Computed values

Within r2SCAN, Zr5TiZn3 (P63/mcm) is found to have a number of 4d electrons per zirconium atom in filled states of 3.4, a mean energy of the filled zirconium 4d states measured from the Fermi level of -1.37 eV, a number of 3d electrons per titanium atom in filled states of 2.9, a mean energy of the filled titanium 3d states measured from the Fermi level of -1.12 eV, a number of 3d electrons per zinc atom in filled states of 9.9 and a mean energy of the filled zinc 3d states measured from the Fermi level of -6.98 eV.
Within r2SCAN, LuNiAl (P$\bar{6}$2m) is found to have a number of 5d electrons per lutetium atom in filled states of 2.3, a mean energy of the filled lutetium 5d states measured from the Fermi level of -2.44 eV, a number of 4f electrons per lutetium atom in filled states of 14, a mean energy of the filled lutetium 4f states measured from the Fermi level of -4.48 eV, a number of 3d electrons per nickel atom in filled states of 8.9 and a mean energy of the filled nickel 3d states measured from the Fermi level of -2.02 eV.
Within r²SCAN+rVV10, HfS$_2$ (P6$_3$/mmc) is found to have a number of 5d electrons per hafnium atom in filled states of 2.6, a number of 3p electrons per sulfur atom in filled states of 4.6 and a band center ε_3p − E$_{VBM}$ of occupied S states of -2.38 eV.
Au$_8$Al$_2$Ge (C2/m) was studied in r2SCAN, where its number of 4p electrons per germanium atom in filled states equals 2.9 and its mean energy of the filled germanium 4p states measured from the Fermi level equals -4.05 eV.
Within r2SCAN, Y3AgAl3Ge2 (P-62m) is found to have a number of 4d electrons per yttrium atom in filled states of 2.2, a mean energy of the filled yttrium 4d states measured from the Fermi level of -2.57 eV, a number of 4d electrons per silver atom in filled states of 9.7, a mean energy of the filled silver 4d states measured from the Fermi level of -6.28 eV, a number of 3p electrons per aluminum atom in filled states of 2.3 and a mean energy of the filled aluminum 3p states measured from the Fermi level of -3.46 eV.
Within r2SCAN, YMnSn$_2$ (Pbam) is found to have a number of 4d electrons per yttrium atom in filled states of 2.2, a mean energy of the filled yttrium 4d states measured from the Fermi level of -2.22 eV, a number of 3d electrons per manganese atom in filled states of 5.5, a mean energy of the filled manganese 3d states measured from the Fermi level of -3.27 eV, a number of 5s electrons per tin atom in filled states of 1.4 and a mean energy of the filled tin 5s states measured from the Fermi level of -7.55 eV.
Within r2SCAN, KSb$_3$O$_4$Br$_2$ (Amm2) is found to have a number of 3p electrons per potassium atom in filled states of 6.0, a band center ε_3p − E$_{VBM}$ of occupied K states of -12.04 eV, a number of 5s electrons per antimony atom in filled states of 1.7, a band center ε_5s − E$_{VBM}$ of occupied Sb states of -6.68 eV, a number of 5p electrons per antimony atom in filled states of 1.5 and a band center ε_5p − E$_{VBM}$ of occupied Sb states of -3.92 eV.
Within r2SCAN, Sc$_3$NiCu$_2$Al$_3$ (P$\bar{6}$2m) is found to have a number of 3p electrons per aluminum atom in filled states of 2.6 and a mean energy of the filled aluminum 3p states measured from the Fermi level of -2.70 eV.
Within r2SCAN, CaPd3Rh4O12 (Im-3) is found to have a number of 4d electrons per palladium atom in filled states of 8.4, a mean energy of the filled palladium 4d states measured from the Fermi level of -2.24 eV, a number of 4d electrons per rhodium atom in filled states of 7.1, a mean energy of the filled rhodium 4d states measured from the Fermi level of -3.21 eV, a number of 2p electrons per oxygen atom in filled states of 4.9 and a mean energy of the filled oxygen 2p states measured from the Fermi level of -4.32 eV.
C16H12Cl2CoN8 (P-1) was studied in r²SCAN+rVV10, where its number of 1s electrons per hydrogen atom in filled states equals 0.6, its band center ε_1s − E$_{VBM}$ of occupied H states equals -6.72 eV, its number of 3p electrons per chlorine atom in filled states equals 5.1 and its band center ε_3p − E$_{VBM}$ of occupied Cl states equals -3.79 eV.
Within r²SCAN+rVV10, Hg2TcBr8 (C2/m) is found to have a number of 5d electrons per mercury atom in filled states of 10, a band center ε_5d − E$_{VBM}$ of occupied Hg states of -5.71 eV, a number of 4d electrons per technetium atom in filled states of 5.3, a band center ε_4d − E$_{VBM}$ of occupied Tc states of -2.91 eV, a number of 4p electrons per bromine atom in filled states of 5.4 and a band center ε_4p − E$_{VBM}$ of occupied Br states of -1.90 eV.
Within r2SCAN, Y$_5$RhIn$_2$ (Pbam) is found to have a number of 4d electrons per yttrium atom in filled states of 1.9, a mean energy of the filled yttrium 4d states measured from the Fermi level of -1.60 eV, a number of 4d electrons per rhodium atom in filled states of 8.4, a mean energy of the filled rhodium 4d states measured from the Fermi level of -2.69 eV, a number of 5s electrons per indium atom in filled states of 1.2 and a mean energy of the filled indium 5s states measured from the Fermi level of -5.65 eV.
Within r²SCAN+rVV10, CoAuTe4 (C2/m) is found to have a number of 3d electrons per cobalt atom in filled states of 8.0, a mean energy of the filled cobalt 3d states measured from the Fermi level of -1.80 eV, a number of 5d electrons per gold atom in filled states of 9.5, a mean energy of the filled gold 5d states measured from the Fermi level of -4.94 eV, a number of 5s electrons per tellurium atom in filled states of 1.9 and a mean energy of the filled tellurium 5s states measured from the Fermi level of -11.67 eV.
Within r2SCAN, Rb$_2$ThSi$_3$O$_9$ (P6$_3$/m) is found to have a number of 3p electrons per silicon atom in filled states of 0.9, a band center ε_3p − E$_{VBM}$ of occupied Si states of -3.95 eV, a number of 2p electrons per oxygen atom in filled states of 5.1 and a band center ε_2p − E$_{VBM}$ of occupied O states of -2.15 eV.
CuMgO2 (I4_1/amd) was studied in r²SCAN+U, where its number of 3d electrons per copper atom in filled states equals 9.3, its band center ε_3d − E$_{VBM}$ of occupied Cu states equals -3.35 eV, its number of 2p electrons per oxygen atom in filled states equals 5.4 and its band center ε_2p − E$_{VBM}$ of occupied O states equals -2.54 eV.
Ca$_3$In$_2$Ga (P$\bar{3}$m1) was studied in r2SCAN, where its number of 4p electrons per gallium atom in filled states equals 2.7 and its mean energy of the filled gallium 4p states measured from the Fermi level equals -1.41 eV.
NbO$_2$F (P$\bar{1}$) was studied in r2SCAN, where its number of 4d electrons per niobium atom in filled states equals 2.4, its band center ε_4d − E$_{VBM}$ of occupied Nb states equals -4.20 eV, its number of 2p electrons per oxygen atom in filled states equals 4.8, its band center ε_2p − E$_{VBM}$ of occupied O states equals -2.57 eV, its number of 2p electrons per fluorine atom in filled states equals 5.5 and its band center ε_2p − E$_{VBM}$ of occupied F states equals -4.90 eV.
Within r2SCAN, Cs$_2$LiNd(BO$_3$)$_2$ (Pbcm) is found to have a number of 5p electrons per cesium atom in filled states of 5.9, a band center ε_5p − E$_{VBM}$ of occupied Cs states of -6.79 eV, a number of 5d electrons per neodymium atom in filled states of 1.2, a band center ε_5d − E$_{VBM}$ of occupied Nd states of -2.30 eV, a number of 2p electrons per boron atom in filled states of 1.1 and a band center ε_2p − E$_{VBM}$ of occupied B states of -3.60 eV.
TlAg2AlF6 (R-3) was studied in r2SCAN, where its number of 6s electrons per thallium atom in filled states equals 1.9, its band center ε_6s − E$_{VBM}$ of occupied Tl states equals -2.27 eV, its number of 6p electrons per thallium atom in filled states equals 0.5, its band center ε_6p − E$_{VBM}$ of occupied Tl states equals -3.53 eV, its number of 4d electrons per silver atom in filled states equals 9.9 and its band center ε_4d − E$_{VBM}$ of occupied Ag states equals -0.59 eV.
NdCo2Ge2 (I4/mmm) was studied in r2SCAN, where its number of 5d electrons per neodymium atom in filled states equals 2.3, its mean energy of the filled neodymium 5d states measured from the Fermi level equals -2.64 eV, its number of 3d electrons per cobalt atom in filled states equals 7.9, its mean energy of the filled cobalt 3d states measured from the Fermi level equals -1.93 eV, its number of 4s electrons per germanium atom in filled states equals 1.4 and its mean energy of the filled germanium 4s states measured from the Fermi level equals -9.21 eV.
Within r²SCAN+rVV10, La2OCl3 (C2/m) is found to have a number of 5d electrons per lanthanum atom in filled states of 1.4, a band center ε_5d − E$_{VBM}$ of occupied La states of -4.43 eV, a number of 4f electrons per lanthanum atom in filled states of 0.2, a band center ε_4f − E$_{VBM}$ of occupied La states of -3.73 eV, a number of 2p electrons per oxygen atom in filled states of 4.7 and a band center ε_2p − E$_{VBM}$ of occupied O states of -4.92 eV.
Tl$_3$NpSn$_2$S$_6$ (C2/m) was studied in r²SCAN+rVV10, where its number of 6s electrons per thallium atom in filled states equals 1.9, its mean energy of the filled thallium 6s states measured from the Fermi level equals -4.76 eV, its number of 6p electrons per thallium atom in filled states equals 0.9, its number of 6d electrons per neptunium atom in filled states equals 2.4, its number of 5f electrons per neptunium atom in filled states equals 3.9 and its mean energy of the filled neptunium 5f states measured from the Fermi level equals -1.18 eV.
Within r2SCAN, CaSnV2O8 (C2/m) is found to have a number of 2p electrons per oxygen atom in filled states of 4.9 and a band center ε_2p − E$_{VBM}$ of occupied O states of -1.98 eV.
Within r2SCAN, Ba$_5$AgGa$_2$ (I4/mcm) is found to have a number of 5p electrons per barium atom in filled states of 6.0, a mean energy of the filled barium 5p states measured from the Fermi level of -14.40 eV, a number of 4d electrons per silver atom in filled states of 9.9, a mean energy of the filled silver 4d states measured from the Fermi level of -4.66 eV, a number of 4s electrons per gallium atom in filled states of 1.5 and a mean energy of the filled gallium 4s states measured from the Fermi level of -5.58 eV.
KAgTiTe$_3$ (P2$_1$/m) was studied in r²SCAN+rVV10, where its number of 5s electrons per tellurium atom in filled states equals 1.8, its band center ε_5s − E$_{VBM}$ of occupied Te states equals -11.27 eV, its number of 5p electrons per tellurium atom in filled states equals 4.7 and its band center ε_5p − E$_{VBM}$ of occupied Te states equals -2.73 eV.
Within r²SCAN+rVV10, BaCu$_2$Bi$_2$ (P4/nmm) is found to have a number of 5p electrons per barium atom in filled states of 6.0, a mean energy of the filled barium 5p states measured from the Fermi level of -13.77 eV, a number of 3d electrons per copper atom in filled states of 9.8, a mean energy of the filled copper 3d states measured from the Fermi level of -2.86 eV, a number of 6s electrons per bismuth atom in filled states of 1.8 and a mean energy of the filled bismuth 6s states measured from the Fermi level of -11.05 eV.
Within r²SCAN+U, Zn$_3$Al$_4$Cr$_2$O$_{12}$ (C2/m) is found to have a number of 2p electrons per oxygen atom in filled states of 5.2 and a band center ε_2p − E$_{VBM}$ of occupied O states of -3.58 eV.
Within r2SCAN, La$_3$Ni$_2$Si$_2$N$_3$ (I4/mmm) is found to have a number of 5d electrons per lanthanum atom in filled states of 1.6, a mean energy of the filled lanthanum 5d states measured from the Fermi level of -2.79 eV, a number of 4f electrons per lanthanum atom in filled states of 0.2, a mean energy of the filled lanthanum 4f states measured from the Fermi level of -2.27 eV, a number of 3d electrons per nickel atom in filled states of 8.9 and a mean energy of the filled nickel 3d states measured from the Fermi level of -2.44 eV.
La2Pt8Sn (Amm2) was studied in r2SCAN, where its number of 5d electrons per lanthanum atom in filled states equals 1.9, its mean energy of the filled lanthanum 5d states measured from the Fermi level equals -3.20 eV, its number of 4f electrons per lanthanum atom in filled states equals 0.2, its mean energy of the filled lanthanum 4f states measured from the Fermi level equals -2.20 eV, its number of 5d electrons per platinum atom in filled states equals 9.0 and its mean energy of the filled platinum 5d states measured from the Fermi level equals -3.25 eV.
Within r2SCAN, Sc$_4$Rh$_2$Zn (R$\bar{3}$m) is found to have a number of 3d electrons per scandium atom in filled states of 1.9, a mean energy of the filled scandium 3d states measured from the Fermi level of -1.91 eV, a number of 4d electrons per rhodium atom in filled states of 8.5, a mean energy of the filled rhodium 4d states measured from the Fermi level of -2.83 eV, a number of 3d electrons per zinc atom in filled states of 9.9 and a mean energy of the filled zinc 3d states measured from the Fermi level of -7.40 eV.
Ni3Pd2Cu (C2/m) was studied in r2SCAN, where its number of 3d electrons per nickel atom in filled states equals 8.8, its mean energy of the filled nickel 3d states measured from the Fermi level equals -2.15 eV, its number of 4d electrons per palladium atom in filled states equals 9.4, its mean energy of the filled palladium 4d states measured from the Fermi level equals -2.98 eV, its number of 3d electrons per copper atom in filled states equals 9.7 and its mean energy of the filled copper 3d states measured from the Fermi level equals -2.53 eV.
Within r2SCAN, La$_2$PtSi (Amm2) is found to have a number of 5d electrons per lanthanum atom in filled states of 2.1, a mean energy of the filled lanthanum 5d states measured from the Fermi level of -2.21 eV, a number of 4f electrons per lanthanum atom in filled states of 0.2, a mean energy of the filled lanthanum 4f states measured from the Fermi level of -1.73 eV, a number of 5d electrons per platinum atom in filled states of 8.9 and a mean energy of the filled platinum 5d states measured from the Fermi level of -3.50 eV.